DFT results

Compound; Theory; Remark; Result
In0.375Ga0.625As/In0.5Ga0.5As0.875P0.125 on AlAs0.875Sb0.125(110); HSE06 + spin-orbit coupling; -; "E_c(In0.5Ga0.5As0.875P0.125) - E_c(In0.375Ga0.625As) 0.048 eV; E_v(In0.375Ga0.625As) - E_v(In0.5Ga0.5As0.875P0.125) 0.032 eV; theoretical band gap E_g of In0.375Ga0.625As 0.830 eV; theoretical band gap E_g of In0.5Ga0.5As0.875P0.125 0.909 eV"
ScNi2Ga contact on InGaAs2(110); r2SCAN with HSE06 band edges; this method failed its lab check; "E_c − E_F at the interface -0.30 eV; E_F − E_v at the interface 0.82 eV"
HfGeO4(001) (I41/a)/Ge(111) (Fd-3m) heterojunction; r2SCAN+rVV10 with HSE06 band edges; -; "E_v(HfGeO4) - E_v(Ge) -4.15 eV; E_c(HfGeO4) - E_c(Ge) 1.42 eV"
Rh2Ge on CdSe(0001); r2SCAN with HSE06 band edges; "this method failed a lab check: a barrier's change between two contacts on one III–V crystal; this method failed a lab check: a barrier's change between two nitrides or other such compounds on Si or Ge"; "E_c − E_F at the interface -0.15 eV; E_F − E_v at the interface 1.56 eV"
I4/mcm Fe2B(101) on Cmcm TlI(010); r2SCAN+rVV10; this method failed a lab check: work of separation; W_sep 0.76 J m-2
Ni(100) (Fm-3m)/BaSb2O6(10-12) (P-31m) interface; r2SCAN+rVV10; this method failed a lab check: work of separation; W_sep 1.79 J m-2
Zr3Be–SiO2 interface; r2SCAN; a learned potential made the glass; "Φ_m,eff 3.566 eV; electrode work function (WF) after interface cleavage 3.348 eV; unrelaxed work of separation 3.049 J m-2"
NdSe2(10-2) (P21/c)/CaGa2As2(10-14) (R-3m) interface; r2SCAN+rVV10; -; "W_sep 0.83 J m-2; d_min (film–substrate) 2.42 Å; interfacial dipole energy 1.41 eV"